Calculated properties

With r²SCAN+rVV10, we obtain for the reaction Ge2H6(g) + H* → GeH3* + GeH4(g) (exchange with a surface group; the two bonds swap partners) at a surface Si atom on H-terminated Si(001)-(2×1) under −3.0% biaxial strain (2.22 nm² surface cell) a ZPE contribution to the surface reaction barrier E$_{a}$, referenced to the adsorbed reactant of -0.09 eV, a ZPE correction to the transition state energy, referenced to the separated reactants of -0.06 eV, a ZPE shift of the initial-state adsorption energy (before reaction) of 0.03 eV and a change in the reaction energy on including ZPE, for separated reactants going to separated products of -0.02 eV.
Calculations on the aqueous cleavage of the Ga-O bond of Ga(OH)2(H2O)-OSn(OH)3 (a cluster model of an oxide of In, Ga, Zn or Sn, such as IGZO or ITO) by HCl (3 further explicit waters, etchant at 1 mol/L, its parts already together, a path on which the metal first binds the new group) with LC-ωPBE-D3(BJ)/SMD//B3LYP-D4 (remark: this method missed its lab check; includes the metal's uptake of water; the metal may hold too few waters; forms with a further bridge, which can be much lower, were left out) yield a relative Gibbs energy of the pre-reactive complex (25 °C, separated reactants as zero) of -87.1 kJ/mol, a G(TS1) − G(separated reactants) for Ga–Cl bond formation with H transfer at 25 °C of -76.7 kJ/mol, a ΔG(INT) relative to isolated reactants (bond unbroken, new metal-bound group other than H₂O, T = 25 °C) of -99.4 kJ/mol and a G(product complex) − G(separated reactants) at 25 °C of -97.7 kJ/mol.
With DD-PBE0 + transition-state theory with r²SCAN prefactors, we obtain for an O vacancy filled by one H in amorphous Ga$_{2}$O$_{3}$ (mean of the values at the individual sites) (remark: a learned potential made the glass; not checked against measurements) a base-10 logarithm of the transition-state-theory rate (per second) of the lowest-barrier H hop between metal neighbors, q = +1, 100 °C of -8.8, a base-10 logarithm of the transition-state-theory rate (per second) of the lowest-barrier H hop between metal neighbors, q = +1, 250 °C of -2.4 and a base-10 logarithm of the transition-state-theory rate (per second) of the lowest-barrier H hop between metal neighbors, q = +1, 400 °C of 1.1.
With B2GP-PLYP-D3(BJ)//ωB97X-D3(BJ), we obtain for electron-impact dissociative attachment of SnF$_{2}$Br gas forming SnFBr and F⁻ (remark: not checked against measurements) a minimum energy thermochemically required for the reaction at 0 K of -0.63 eV.
With BEEF-vdW on rescaled rev-vdW-DF2 geometries, we obtain for W_Ni in NiSi(010) (Ni/Si-terminated, site depth 3.3 Å) (indexed with b < a < c) (remark: the same calculation in rev-vdW-DF2 missed its lab check on pure metals) a reaction energy for substituting W for Ni, consuming solid W and forming ferromagnetic solid Ni of 1.95 eV and a segregation energy relative to the equivalent site 5.0 Å below the surface (negative if this site is favored) of -0.13 eV.
Calculations on a Co dopant on a Ti site in Ti$_{2}$AlC (P6$_{3}$/mmc) with RPBE on r²SCAN geometries yield a μ(Co) of 0.0 μ_B.
With r2SCAN meta-GGA, we obtain for a Ga atom (with a share of the trapped electrons; neighbours O at 1.86, 1.89 and 1.91 Å; nearest metal Ga at 2.71 Å; 1.53 Å from the defect) at an O vacancy (charge 0; the missing O was bonded to 1 In, 2 Ga and 1 Zn; nearest metals Ga at 1.5 Å, Ga at 1.7 Å, Zn at 2.2 Å, In at 2.4 Å and Ga at 3.5 Å) in InGaZnO$_{4}$ (amorphous) (remark: such values missed their lab check; a learned potential made the glass) a NQCC C_Q for Ga-71 of -7.6 MHz and an EFG asymmetry parameter η of 0.77.
With harmonic transition-state theory on rev-vdW-DF2, we obtain for BH$_{2}$N(C(CH$_{3}$)(NCH(CH$_{3}$)$_{2}$))(CH(CH$_{3}$)$_{2}$)* → iPr-amd* + BH$_{2}$* on Cu(111) (iPr-amd: N,N'-diisopropylacetamidinate) (remark: this method missed its lab check on barriers) a 200 °C forward rate constant, log10(k/s⁻¹) of 1.0, a 300 °C forward rate constant, log10(k/s⁻¹) of 3.1, a 400 °C forward rate constant, log10(k/s⁻¹) of 4.6, a log10 of the site-normalized backward rate constant in s⁻¹ at unit coverages, 300 °C of 10.9 and a base-10 logarithm of the reactive sticking coefficient at 300 °C of -7.8.